When triclinic Au4InSb2 in P-1 is calculated with r²SCAN, the indium electric field gradient (V_zz) is 12.4 ×10²¹ V/m², the EFG asymmetry parameter η at the In site is 0.91, the magnitude of the In quadrupole coupling constant is 231 MHz and the highest NQR transition frequency for In is 35.7 MHz. When monoclinic Al3AmCaO7 in P21 is calculated with r²SCAN, the effective mass of electrons along the crystallographic b axis is 7.7 m₀. When tetragonal Bi5Ca2La in I4/mmm is calculated with r2SCAN+rVV10, the nearest-neighbour Bi–Bi distance is 3.44 angstrom, the minimum calcium–bismuth bond distance d_min is 3.44 angstrom and the minimum lanthanum–bismuth bond distance d_min is 3.44 angstrom. When monoclinic IO6Pb2Rb in P21/c is calculated with r²SCAN, the rubidium electric field gradient (V_zz) is -7.68 ×10²¹ V/m², the EFG asymmetry parameter η at the Rb site is 0.73, the magnitude of the Rb quadrupole coupling constant is 24.8 MHz, the highest NQR transition frequency for Rb is 13.4 MHz, the lead electric field gradient (V_zz) is 14.1 ×10²¹ V/m² and the EFG asymmetry parameter η at the Pb site is 0.89. We ran r2SCAN+rVV10 on monoclinic Br4CuKTl in P21/m and found that its electron effective mass m* is 1.80 m₀. We ran r2SCAN+rVV10 on NiTa4Te4 in Pbam and found that its volume per atom is 25.7 A^3/atom. We ran r2SCAN+rVV10 on tetragonal Ca6N2Te3 in I4/mmm and found that its E above hull is 58 meV per atom, its cohesion energy is 4.29 eV atom⁻¹, its crystal density is 3.85 g/cm3 and its SOC-corrected formation energy is -1.518 eV atom⁻¹. We ran r2SCAN shifted to the HSE06 gap+SOC on trigonal F6KSiTl in P312 and found that its photon energy at which the direct absorption coefficient reaches 1 μm⁻¹ is 6.39 eV, its calculated E_onset − E_g is 0.00 eV, its photon energy at which the direct absorption coefficient reaches 10 μm⁻¹ is 6.72 eV, its linear absorption coefficient (direct transitions, 589 nm) is 0.00 per μm and its photovoltaic efficiency limit of a 0.5 μm film from direct optical transitions is 0.0 %.